Simulation summary

Neutral Cu<sub>i</sub> in tetragonal BaAlGeF (space group P4/nmm, tetragonal) (supercell of 32 atoms) was studied in r2SCAN (remark: doubtful), where its net μ<sub>spin</sub> per cell equals 0.178 Bohr magnetons and its highest spin moment of any atom equals 0.013 Bohr magnetons.
Within TASK, Si substituting for Cu in Bi2CuO4 (space group P4/ncc) (1 in 4) (remark: not the ground state) is found to have a net μ<sub>spin</sub> per cell of 0.999 Bohr magnetons and a highest spin moment of any atom of 0.467 Bohr magnetons.
Within HLE16, Ni<sub>In</sub> in roquesite (CuInS<sub>2</sub>) (substituted fraction x = 1/10) is found to have a net μ<sub>spin</sub> per cell of 2.999 Bohr magnetons and a highest spin moment of any atom of 1.205 Bohr magnetons.
Neutral V<sub>Ac</sub> (next to 1 N and 3 O) in trigonal Ac<sub>2</sub>NOCl (space group P3m1, trigonal) (supercell of 30 atoms) was studied in GAM (remark: doubtful: the moment doesn't fit the electron count, so bands are partly filled on this k-mesh), where its net μ<sub>spin</sub> per cell equals 2.75 Bohr magnetons and its highest spin moment of any atom equals 0.558 Bohr magnetons.
Zn<sub>Li</sub> (site 2 of 3) in monoclinic Li<sub>3</sub>NbO<sub>4</sub> (space group P2/c, monoclinic) (substituted fraction x = 1/12) was studied in PBEsol (remark: doubtful: the moment doesn't fit the electron count, so bands are partly filled on this k-mesh), where its net μ<sub>spin</sub> per cell equals 0.769 Bohr magnetons and its highest spin moment of any atom equals 0.256 Bohr magnetons.
Within vdW-DF-cx, C<sub>N</sub> (site 2 of 4) in monoclinic SnSi<sub>2</sub>N<sub>4</sub> (space group Cc, monoclinic) (substituted fraction x = 1/16) is found to have a net μ<sub>spin</sub> per cell of 1 Bohr magnetons and a highest spin moment of any atom of 0.516 Bohr magnetons.
Within DD-PBE0, neutral In<sub>P</sub> (next to 1 Al and 3 In) in rhombohedral InAl<sub>3</sub>P<sub>3</sub>As (space group R3m, rhombohedral) (supercell of 32 atoms) (remark: doubtful) is found to have a net μ<sub>spin</sub> per cell of 0.500 Bohr magnetons and a highest spin moment of any atom of 0.087 Bohr magnetons.
Neutral Rb<sub>i</sub> in hexagonal RbTe (space group P-62m, hexagonal) (supercell of 36 atoms) was studied in HSE06, where its net μ<sub>spin</sub> per cell equals 1 Bohr magnetons and its highest spin moment of any atom equals 0.105 Bohr magnetons.
Within mBJ, Lu<sub>Sn</sub> in alpha-PbO2-type SnO<sub>2</sub> (space group Pbcn, orthorhombic) (25% Lu substitution) is found to have a net μ<sub>spin</sub> per cell of 1 Bohr magnetons and a highest spin moment of any atom of 0.444 Bohr magnetons.
Within r2SCAN, Cl<sub>Te</sub> (next to 3 Na, 1 Sr and 2 Th) in monoclinic Na<sub>2</sub>SrThTe<sub>4</sub> (space group P2/m, monoclinic) (substituted fraction x = 1/16) is found to have a net μ<sub>spin</sub> per cell of 1 Bohr magnetons and a highest spin moment of any atom of 0.262 Bohr magnetons.
Within r2SCAN, S<sub>Cl</sub> in cubic CuH<sub>3</sub>NCl (space group I2<sub>1</sub>3, cubic) (substituted fraction x = 1/8) is found to have a net μ<sub>spin</sub> per cell of 1 Bohr magnetons and a highest spin moment of any atom of 0.204 Bohr magnetons.
Ga substituting for Sn (3-fold site) in Sn3O4 (space group P21/c) (1 in 12) was studied in r2SCAN+rVV10, where its net μ<sub>spin</sub> per cell equals 1 Bohr magnetons.
Li<sub>Ni</sub> in cubic Ni<sub>2</sub>GeO<sub>4</sub> (space group Fd-3m, cubic) (substituted fraction x = 1/8) was studied in PBEsol, where its net μ<sub>spin</sub> per cell equals 13 Bohr magnetons and its highest spin moment of any atom equals 1.522 Bohr magnetons.
C<sub>N</sub> in monoclinic MnN<sub>4</sub>H<sub>8</sub>Cl<sub>2</sub> (space group C2/m, monoclinic) (substituted fraction x = 1/12) was studied in LDA+U, where its net μ<sub>spin</sub> per cell equals 14 Bohr magnetons and its highest spin moment of any atom equals 4.590 Bohr magnetons.
Within r2SCAN+rVV10, a neutral As-on-Ni antisite in SrNi2As2O8 (space group R-3) (52-atom cell) is found to have a net μ<sub>spin</sub> per cell of 13 Bohr magnetons and a highest spin moment of any atom of 1.653 Bohr magnetons.
Te substituting for Br (site 2 of 2) in K2SrSnBr6 (space group R3) (8.33% Te) was studied in PBEsol+D3(BJ), where its net μ<sub>spin</sub> per cell equals 1 Bohr magnetons and its highest spin moment of any atom equals 0.396 Bohr magnetons.
Within r2SCAN, Cr substituting for Pt in HfZrPtSe6 (space group Cm) (25% Cr) (remark: doubtful: the moment doesn't fit the electron count, so bands are partly filled on this k-mesh) is found to have a net μ<sub>spin</sub> per cell of 2.848 Bohr magnetons and a highest spin moment of any atom of 2.927 Bohr magnetons.
Within PBEsol, neutral V<sub>K</sub> (site 2 of 2) in orthorhombic K<sub>4</sub>Ag<sub>2</sub>SbBi (space group Amm2, orthorhombic) (supercell of 32 atoms) (remark: doubtful) is found to have a net μ<sub>spin</sub> per cell of 0.257 Bohr magnetons and a highest spin moment of any atom of 0.042 Bohr magnetons.
Re substituting for Ta in β-TaNO (space group P21/c) (1 in 8) was studied in PBEsol, where its net μ<sub>spin</sub> per cell equals 2 Bohr magnetons.
Within LDA, neutral V<sub>Rb</sub> (13-fold site) in tetragonal Rb<sub>5</sub>RhSeO<sub>2</sub> (space group P4/mmm, tetragonal) (supercell of 36 atoms) is found to have a net μ<sub>spin</sub> per cell of 7 Bohr magnetons and a highest spin moment of any atom of 1.202 Bohr magnetons.
Within r2SCAN+rVV10, neutral V<sub>Fe</sub> in trigonal Ba<sub>3</sub>MgFe<sub>2</sub>O<sub>9</sub> (space group P-3m1, trigonal) (supercell of 30 atoms) is found to have a net μ<sub>spin</sub> per cell of 2 Bohr magnetons and a highest spin moment of any atom of 2.349 Bohr magnetons.
Within HSE06, Si substituting for N (site 3 of 7) in Sc3In2Ga2N7 (space group R3m) (4.76% Si) is found to have a net μ<sub>spin</sub> per cell of 1 Bohr magnetons and a highest spin moment of any atom of 0.242 Bohr magnetons.
Within r2SCAN+D3(BJ)-ATM, Sc<sub>Ca</sub> in CaO (substituted fraction x = 1/16) (remark: doubtful: the moment doesn't fit the electron count, so bands are partly filled on this k-mesh) is found to have a net μ<sub>spin</sub> per cell of 0.778 Bohr magnetons and a highest spin moment of any atom of 0.145 Bohr magnetons.
Within PBEsol, neutral V<sub>Cl</sub> in monoclinic Sb<sub>3</sub>O<sub>4</sub>Cl (space group P2/c, monoclinic) (supercell of 32 atoms) is found to have a net μ<sub>spin</sub> per cell of 1 Bohr magnetons.
Within SCAN+rVV10, Fe<sub>Ir</sub> in half-Heusler ZrIrAs (substituted fraction x = 1/8) is found to have a net μ<sub>spin</sub> per cell of 0.999 Bohr magnetons and a highest spin moment of any atom of 1.167 Bohr magnetons.
Within r2SCAN+D3(BJ)-ATM, N<sub>O</sub> in trigonal CdGeTeO<sub>6</sub> (space group P312, trigonal) (substituted fraction x = 1/18) is found to have a net μ<sub>spin</sub> per cell of 1 Bohr magnetons and a highest spin moment of any atom of 0.735 Bohr magnetons.
Neutral V<sub>Cr</sub> in tetragonal Rb<sub>2</sub>CrF<sub>5</sub> (space group P4/mmm, tetragonal) (supercell of 32 atoms) was studied in r2SCAN (remark: doubtful: the moment doesn't fit the electron count, so bands are partly filled on this k-mesh), where its net μ<sub>spin</sub> per cell equals 1.591 Bohr magnetons and its highest spin moment of any atom equals 1.893 Bohr magnetons.
In substituting for V in LaVO4 (space group P21/c) (12.5% In) was studied in r2SCAN+D3(BJ)-ATM, where its net μ<sub>spin</sub> per cell equals 2 Bohr magnetons and its highest spin moment of any atom equals 0.791 Bohr magnetons.
Neutral V<sub>As</sub> (site 2 of 5) in trigonal In<sub>4</sub>Al<sub>2</sub>PAs<sub>5</sub> (space group P3m1, trigonal) (supercell of 36 atoms) was studied in mBEEF (remark: doubtful), where its net μ<sub>spin</sub> per cell equals 1 Bohr magnetons.
Within PBEsol, neutral V<sub>Na</sub> in orthorhombic Na<sub>2</sub>HgBr<sub>4</sub> (space group Cmmm, orthorhombic) (supercell of 28 atoms) (remark: doubtful: the moment doesn't fit the electron count, so bands are partly filled on this k-mesh) is found to have a net μ<sub>spin</sub> per cell of 0.855 Bohr magnetons and a highest spin moment of any atom of 0.078 Bohr magnetons.
Within r2SCAN, neutral V<sub>Mg</sub> (next to 4 Te) in orthorhombic Mg<sub>4</sub>STe<sub>3</sub> (space group Pmm2, orthorhombic) (supercell of 32 atoms) is found to have a net μ<sub>spin</sub> per cell of 2 Bohr magnetons and a highest spin moment of any atom of 0.284 Bohr magnetons.
Zr<sub>Sn</sub> in tetragonal Sn<sub>2</sub>TiO<sub>4</sub> (space group P4<sub>2</sub>/mbc, tetragonal) (substituted fraction x = 1/8) was studied in MS-B86bl, where its net μ<sub>spin</sub> per cell equals 2 Bohr magnetons and its highest spin moment of any atom equals 0.455 Bohr magnetons.